* the reaction CH3CHCH* → CH2CHCH* + H* on Ir(100): optB88-vdW//rev-vdW-DF2 (remark: not checked against measurements) ΔE_rxn (species adsorbed separately) -0.55 eV